According to SevenNet-0 (machine-learned potential), F3 P3 Y4 (space group P2/m, no. 10) (remark: without LO-TO splitting) has a highest zone-center phonon frequency of 472 cm-1.